Computed values

## wurtzite Al0.67Sc0.33N(0001) thin-film capacitor with its top and bottom Pt(111) electrodes shorted together, 8 cation planes thick, ordered alloy with zigzag chains of the rarer cation, fcc Pt strained to fit the film, single domain, with 1 N added for each outermost cation at its top interface, polarized toward the top interface, at the interface that the polarization points away from
r2SCAN+rVV10 results
remark: not checked against measurements
area-normalised count of contacts from film nitrogen to electrode platinum: 10.9 per nm²
smallest interatomic separation between film-side N and electrode-side Pt: 2.09 Å
mean interfacial bond length between film N and electrode Pt: 2.12 Å
area-normalised count of contacts from film scandium to electrode platinum: 14.5 per nm²
smallest interatomic separation between film-side Sc and electrode-side Pt: 2.66 Å
mean interfacial bond length between film Sc and electrode Pt: 3.32 Å